We ran r²SCAN on the (S_As–Sn_Ga) defect complex in zinc-blende GaAs (F-43m, no. 216) (in the q = 0 charge state) (remark: such values missed their lab check, which had only other elements; one k-point can split like atoms by about 0.3 eV) and found that its initial-state Ga 2p binding-energy shift from the perfect crystal (mean over 3 atoms 2.7 Å from the defect's centre) is 0.25 eV, its initial-state Ga 2p binding-energy shift from the perfect crystal (mean over 2 atoms 5.0 Å from the defect's centre) is 0.02 eV, its initial-state Ga 2p binding-energy shift from the perfect crystal (one atom 5.1 Å from the defect's centre) is 0.02 eV and its initial-state Ga 2p binding-energy shift from the perfect crystal (mean over 2 atoms 5.9 Å from the defect's centre) is -0.13 eV.
When Pt_Mo in 2H-MoSe2 is calculated with HSE06 (remark: spin-orbit coupling matters here, and is left out; less sure for a partly filled d or f shell; a charge may not be stable), the transition level above valence band (-1/-2) is 1.25 eV and the transition level below conduction band (-1/-2) is 0.16 eV.
When an isolated Pd adatom at the A-type step (square microfacet) of Rh(111) is calculated with transition-state theory on PBEsol (remark: the same calculation in r2SCAN+rVV10 missed its lab check on barriers; only a scale, as the barrier is under 3 kT), the rate per path of hopping on the terrace (250 °C) is 8.7e+10 s⁻¹ and the rate per path of hopping on the terrace (400 °C) is 1.7e+11 s⁻¹.
We ran r2SCAN ΔSCF on r2SCAN+rVV10 geometries on a surface Ta atom (bonded to 3 N, and to Cl and Hf of the adsorbate; 0.1 Å above the adsorbate-free surface's top heavy atom) beside reacted HfCl4 (split into Cl2Hf (on Ta) and 2 × Cl (on Ta)) on bare θ-TaN(0001), ending in Ta (surface concentration Γ = 1.12 nm⁻²) (remark: its lab check passed, but had no case like this; the surface is metastable, as it has a lower form; its calibration, in a metal, may not carry over; other products may be lower) and found that its core-level Ta 4f7/2 binding energy (from the Fermi level, calibrated to one measured line) is 22.91 eV.
We ran HISS on missing Al atom near the interface of an Al2O3 film on Al0.25Ga0.75N(0001) (4.1 Å into the Al0.25Ga0.75N from interface 2, the N face, (000-1), of Al0.25Ga0.75N against Al2O3, at a site bonded to 4 N, Fermi level at the VBM of Al0.25Ga0.75N, against fcc Al) (remark: one site in one model; the defect moves or rebonds away from this site; a hybrid's energy for a metal is a doubtful reference; not checked against measurements) and found that its formation energy (charge +3) is 6.24 eV and its formation energy (charge +2) is 7.65 eV.
When an O atom (bonded to 2 Ga and 1 Zn; 3.80 Å from the defect) at an O vacancy holding one H (charge -1; as H on metal; the missing O was bonded to 1 In, 1 Ga and 2 Zn; nearest metals Zn at 1.9 Å, Zn at 2.0 Å, Ga at 2.0 Å, In at 2.2 Å and Zn at 2.8 Å) in amorphous mixed oxide of indium, gallium and zinc in the atomic proportions 1:3:6 is calculated with r²SCAN (remark: such values missed their lab check; a learned potential made the glass; it may ionize in a larger cell; metals trap two of the electrons, and in HSE06 such forms are almost never as stable as charge +1), the quadrupole coupling C_Q of ¹⁷O is 4.84 MHz and the field-gradient asymmetry η is 0.67.
When (111) cleavage with Ga replacing Ir atoms at the fracture plane in Ir (Fm-3m, no. 225) (3.91 Ga atoms/nm² (1 per 4 primitive surface cells), charge-neutral supercell, cleaved between atomic layers 2.22 Å apart) is calculated with r²SCAN, the rigid separation energy (at a rigid opening of 0.25 Å) is 0.516 J/m², the rigid separation energy (at a rigid opening of 0.45 Å) is 1.272 J/m², the rigid separation energy (at a rigid opening of 0.65 Å) is 2.034 J/m², the rigid separation energy (at a rigid opening of 0.9 Å) is 2.843 J/m², the rigid separation energy (at a rigid opening of 1.4 Å) is 3.893 J/m² and the rigid separation energy (at a rigid opening of 2.2 Å) is 4.566 J/m².
We ran r2SCAN+rVV10 on GaN (wurtzite), Cr content 8.33% of cation sites (zero stress, one Ga44Cr4N48 special quasirandom structure (SQS)) (remark: the gap is narrow, which makes responses unsure) and found that its mean Born effective charge of Ga (perpendicular to c) is 2.67 e, its mean Born effective charge of Ga (along c) is 2.81 e, its mean Born effective charge of Cr (perpendicular to c) is 2.38 e, its mean Born effective charge of Cr (along c) is 2.24 e, its mean Born effective charge of N (perpendicular to c) is -2.64 e and its mean Born effective charge of N (along c) is -2.76 e.
We ran rev-vdW-DF2//r2SCAN+rVV10 on the reaction N-TiF3* + NH3 → N-TiF2(NH2)* + HF (co-reactant's ligand exchange; following N-H* + TiF4 → N-TiF3* + HF; the grafted Ti is bonded to one N of the surface) on TiN(111) with a full monolayer of NH in the next-layer N positions (surface cell area 0.93 nm²) (remark: r2SCAN+rVV10 missed its lab check on barriers) and found that its activation barrier (from the adsorbed state) is 1.18 eV, its transition-state energy (relative to the separated reactants) is 0.77 eV, its reverse barrier (from the adsorbed products) is 0.13 eV and its overall barrier (largest rise from any state to a later one, desorption included) is 1.68 eV.
We ran r²SCAN on the (Mg_Ga–Sn_Ga) defect complex in α-GaN (in the q = 0 charge state) and found that its Bader charge of N (one atom 1.2 Å from the defect's centre) is -1.69 e, its Bader charge of N (one atom 2.1 Å from the defect's centre) is -1.73 e, its Bader charge of N (mean over 2 atoms 2.6 Å from the defect's centre) is -1.60 e, its Bader charge of N (mean over 2 atoms 3.2 Å from the defect's centre) is -1.72 e, its Bader charge of N (one atom 3.5 Å from the defect's centre) is -1.61 e and its Bader charge of Ga (one atom 3.5 Å from the defect's centre) is 1.61 e.
When 2H-WS2 (P63/mmc) doped on the S site to Se/(Se + S) = 6.25% (2.3×10²¹ cm⁻³) (bulk layered structure, periodically repeated neutral impurities, r2SCAN+rVV10 lattice of the pure host, spin-orbit coupling not included) is calculated with HSE06 on r2SCAN+rVV10 geometries (remark: not checked against measurements), the band velocity relative to the undoped band's (corrected for the array's band folding, conduction band, at the level that one electron per dopant would reach) is 1.04, the spectral weight kept by the unfolded band (conduction band, at the level that one electron per dopant would reach) is 99 %, the share of the band on Se (conduction band, at the level that one electron per dopant would reach) is 2.9 % and the share of the band on the replaced atom before doping (conduction band, at the level that one electron per dopant would reach) is 2.6 %.
We ran r2SCAN on r2SCAN+rVV10 geometries on the reaction Si-OH + CH3OH → Si-OCH3 + H2O of one molecule with one Si-OH bond in amorphous SiO2 containing one OH for every six silicon atoms (simulated as Si36O75H6) (scissile bond 1.61 Å, one site picked for a low-lying TS, Si reaction center bound to 4 O, departing O bound to 1 H and 1 Si at 121° from the scissile bond) (remark: barely checked against measurements; the glass is a bond-switching model; probably about 0.2 eV too low, to judge by coupled cluster on molecules; the highest of 2 saddles; includes a lasting rearrangement of the glass) and found that its transition-state energy (relative to the free gas and the empty glass) is 0.98 eV.
We ran HSE06 ΔSCF on r2SCAN geometries on a Ga atom (neighbours O at 1.87, 1.92, 1.98 and 2.13 Å; H at 1.63 Å; nearest metal Ga at 3.11 Å; 1.63 Å from the defect) at interstitial H (charge -1; as H on metal; nearest metals Ga at 1.6 Å, Ga at 2.0 Å, Ga at 2.9 Å, Ga at 3.0 Å and In at 3.1 Å) in a-In-Ga-O (cation ratio In:Ga = 1:2) (remark: not checked against measurements; a learned potential made the glass; usually not the lowest form at this charge; without the cell's charged background, about 0.2 eV higher per unit of positive charge) and found that its core-level Ga 2p binding-energy shift (relative to its element's mean in the defect-free film) is -0.45 eV.
When the band of the Hf-Cl stretch of Cl bonded to Hf (one mode per cell) at the reacting site after the step O-HfCl3* + H → O-HfCl2* + HCl (earlier: HfCl4 binds at O-H and loses Cl as HCl) on α-cristobalite SiO2(101) surface with 4.9 single silanol groups per nm² (1.6 nm² supercell) is calculated with r2SCAN+rVV10 (remark: not checked against measurements; the product may have lower forms; less sure, as it couples to atoms that were held), the infrared intensity (per cell, field normal to the surface) is 4.7 km/mol.
When the (N_i–N_i) defect complex in wurtzite AlN (charge +1, spin 1/2, about C1 symmetry, nucleus: Al with 4 N at 1.85 to 1.88 Å, 2.91 Å from the atom with the most spin) is calculated with r2SCAN on HSE06 geometries (remark: the isotropic part lacks core polarization), the isotropic ²⁷Al hyperfine coupling a is 19.3 MHz and the axial ²⁷Al hyperfine coupling b (A∥ = a + 2b) is 2.23 MHz.
We ran r2SCAN molecular dynamics on a primary knock-on oxygen atom in InGaZnO4 (layered, Ga/Zn-ordered structure, axes b < a < c, bonded to 3 In and 1 Zn, 182-atom cell at 0 K, kicked about 3° off [010], 43° from pointing at a bonded neighbour, on a line that passes 0.2 Å from the O atom 3.3 Å ahead, one trajectory after a recoil of 14.3 eV) (remark: may be off, as a trajectory didn't conserve energy well) and found that its kinetic energy of the struck atom (at 313.12 fs) is 0.07 eV and its kinetic energy of the struck atom (at 470.62 fs) is 0.01 eV.
We ran HSE06 on r2SCAN geometries on an O atom (bonded to 2 In and 1 Zn; to 2 In and 2 Zn without the defect; 3.08 Å from the defect) at an O vacancy (charge +2; the missing O was bonded to 3 In and 1 Zn; nearest metals In at 2.3 Å, In at 2.3 Å, In at 2.6 Å, Zn at 2.7 Å and In at 3.3 Å) in a-In-Zn-O (cation ratio In:Zn = 2:1) (remark: such values missed their lab check; a learned potential made the glass; includes a lasting rearrangement of the glass) and found that its quadrupole coupling C_Q of ¹⁷O is 5.81 MHz.
We ran r²SCAN on an O atom (bonded to 2 Ga and 1 Zn; 2.46 Å from the defect) at interstitial H (charge -1; as H on metal; nearest metals Zn at 1.6 Å, Ga at 1.7 Å, Ga at 3.2 Å, Ga at 3.5 Å and Zn at 3.6 Å) in amorphous mixed oxide of indium, gallium and zinc in the atomic proportions 2:3:1 (remark: not checked against measurements; a learned potential made the glass; usually not the lowest form at this charge; without the cell's charged background, about 0.2 eV higher per unit of positive charge; with the core hole its sign may differ) and found that its initial-state O 1s binding-energy shift (relative to its element's mean in the defect-free film) is -0.75 eV and its initial-state O 1s binding-energy shift (relative to the same atom without the defect) is -0.46 eV.
We ran r²SCAN on a free-standing 1.32 nm thick (0001) film of NbSi2 (P6222) (6 atomic layers, 300 K, current along [10-10]) (remark: not checked against measurements) and found that its ballistic conductance per width (Fermi level shifted by -0.2 eV) is 8.01 G₀/nm, its ballistic conductance per width (Fermi level shifted by -0.1 eV) is 8.47 G₀/nm, its ballistic conductance per width (Fermi level shifted by +0.1 eV) is 7.25 G₀/nm and its ballistic conductance per width (Fermi level shifted by +0.2 eV) is 7.27 G₀/nm.
We ran ωB97M-V/SMD//B3LYP-D4 on the aqueous scission of the silicon–germanium bond in SiH3-GeH3 (a molecular model for SiGe) by HF in the presence of H3O⁺ (explicit solvation by 3 extra waters, 1 molar etchant in preassociated form, direct channel, not via an adduct) (remark: this method missed its lab check; ωB97M-V's barriers for Ge and SiGe are far above those from measured etch rates) and found that its Gibbs energy barrier at 25 °C (largest rise from the reactants or any minimum reached first) is 118.6 kJ/mol and its log10 of the Eyring rate per bond in s⁻¹ (25 °C, 1 mol/L of preassociated etchant) is -8.0.
When Li on Ga's site next to interstitial H in beta-Ga2O3 (C2/m) (charge 0, spin 1/2, on the Ga site with 4 O at a mean 1.84 Å, about C1 symmetry, nucleus: Ga with 4 O at 1.83 to 1.86 Å, 3.28 Å from the atom with the most spin) is calculated with HSE06 (remark: the isotropic part lacks core polarization), the isotropic ⁶⁹Ga hyperfine coupling a is -16.9 MHz and the axial ⁶⁹Ga hyperfine coupling b (A∥ = a + 2b) is 0.53 MHz.
When the reaction H2O* → OH* + H* on Si-terminated IrSi(011) (axes b < a < c) precovered with 5.1 OH per nm² (1.57 nm² surface supercell) is calculated with optB88-vdW//rev-vdW-DF2 (remark: the same calculation in rev-vdW-DF2 missed its lab check on clean surfaces' barriers), the activation barrier from the adsorbed reactant is 1.07 eV and the energy of the transition state relative to the gas-phase reactant is 0.34 eV.
We ran rev-vdW-DF2 on the decomposition of surface-bound SiCl4 to surface-bound SiCl3 and Cl on Si-terminated CoSi2(111) bearing a Cp precoverage of 3.4 per nm² (1.49 nm² surface supercell) (remark: this method missed its lab check on clean surfaces' barriers; the barrier may be too high, as the path starts above the reactants' lowest state; the surface itself rearranges; the layer rearranges into a higher form than its reference, and a lower one may exist; the search may have missed a lower arrangement of the layer; the barrier may be too low, as DFT didn't follow the whole path) and found that its activation barrier from the adsorbed reactant is 1.63 eV and its energy of the transition state relative to the gas-phase reactant is 1.21 eV.
When the etch step PF3(g) → F (on 1 Ni) + PF2 (on 1 O), which forms POF2, where the POF2 is held as an anion (PF3 breaking its P-F bond) on bare NiO(100) (1.38 nm² cell) is calculated with ωB97M-V//r2SCAN+rVV10 (remark: not checked against measurements; no Hubbard U), the activation barrier (from an intermediate) is 1.07 eV, the transition-state energy (relative to the separated reactants) is 0.19 eV, the reverse barrier (from an intermediate) is 0.74 eV and the overall barrier (largest rise from any state to a later one) is 1.07 eV.
When the AlCl3* + CuCl* → AlCl4* + Cu* step on the (101) facet of θ-phase CuAl2 with Al/Cu termination is calculated with harmonic transition-state theory on optB88-vdW//rev-vdW-DF2 (remark: the same calculation in rev-vdW-DF2 missed its lab check on barriers), the log10 of the forward rate constant in s⁻¹ (200 °C, per site at unit coverages) is 6.9, the log10 of the forward rate constant in s⁻¹ (300 °C, per site at unit coverages) is 7.8, the log10 of the forward rate constant in s⁻¹ (400 °C, per site at unit coverages) is 8.4 and the log10 of the backward rate constant in s⁻¹ (300 °C, per site at unit coverages) is 10.9.
We ran r2SCAN with a full core hole on an O atom (of a hydroxyl; neighbours In at 2.15 Å (which has 5 O), In at 2.23 Å (5 O), In at 2.44 Å (6 O); H at 0.983 Å; 0.98 Å from the defect) at interstitial H (charge +1; as a hydroxyl; nearest metals In at 2.6 Å, In at 2.8 Å, In at 2.9 Å, In at 2.9 Å and In at 3.1 Å) in a-In-Zn-O (cation ratio In:Zn = 5:1) (spectral broadening 1 eV, measured ZnO peak used as the energy calibration standard) (remark: such values missed their lab check; a learned potential made the glass) and found that its onset of the O K-edge absorption (where the cross-section reaches 0.25 Mb) is 533.26 eV, its centroid of the O K-edge absorption (over 528 to 548 eV) is 539.28 eV, its peak energy of the O K-edge absorption (1st of 3 peaks) is 535.6 eV, its peak energy of the O K-edge absorption (2nd of 3 peaks) is 538.7 eV and its peak energy of the O K-edge absorption (3rd of 3 peaks) is 546.1 eV.
We ran HSE06 on Zr_Al in ordered Ga0.25Al0.75P (P-43m, no. 215) (alloy with an ordered atomic arrangement) (remark: a further charge may be stable; this method missed its lab check) and found that its highest stable charge is 1 e and its lowest stable charge is 0.00 e.
When Pd_Y in trigonal YOF is calculated with r²SCAN (remark: this charge state isn't settled), the distance from the Pd atom to its nearest neighbour, O (charge +3) is 1.90 Å and the displacement of the Pd atom from the lattice site (charge +3) is 0.30 Å.
We ran HSE06 on r2SCAN+rVV10 geometries on a 6L WS2 stack with AbA BcB CaC BcB AbA BcB stacking (stacking listed bottom to top, anions in uppercase) (remark: not checked against measurements) and found that its mean electrostatic potential at layer 2's atoms minus layer 1's (from the bottom) is -41.6 mV, its mean electrostatic potential at layer 3's atoms minus layer 2's (from the bottom) is -48.7 mV, its mean electrostatic potential at layer 4's atoms minus layer 3's (from the bottom) is 49.1 mV, its mean electrostatic potential at layer 5's atoms minus layer 4's (from the bottom) is 49.0 mV and its mean electrostatic potential at layer 6's atoms minus layer 5's (from the bottom) is -54.1 mV.
We ran optB88-vdW//rev-vdW-DF2 on the reaction Si2H6* → SiH3SiH2* + H* on Si-terminated Mo3Si(110) precovered with 17.7 F per nm² (1.35 nm² cell) (remark: the same calculation in rev-vdW-DF2 missed its lab check on clean surfaces' barriers; the surface itself rearranges; it may split as it lands; the layer rearranges into a higher form than its reference, and a lower one may exist) and found that its activation barrier from the adsorbed reactant is 2.51 eV.
We ran r2SCAN+rVV10 on a bilayer of α-In2Se3-type In2Te3 (fourfold side down) sliding from AbBcA BcCaB to AbBcA CaAbC stacking (sites lettered from the bottom, anions in capitals) (remark: a layer's own planes slip at some shifts, so it may keep its form only by symmetry) and found that its lattice constant (fixed at the lone layer's) is 4.324 Å.
When SiH3 on CO-precovered (5.7 nm⁻²) Ni-terminated δ-Ni2Si(100), b<a<c (1.05 nm² surface supercell) is calculated with RPBE//rev-vdW-DF2 (remark: the same calculation in rev-vdW-DF2 missed its lab check on clean surfaces; the layer rearranges into a higher form than its reference, and a lower one may exist), the formation energy (against SiH4(g) and H2(g)) is -0.47 eV and the change in adsorption energy from the clean surface (positive if weaker) is 0.83 eV.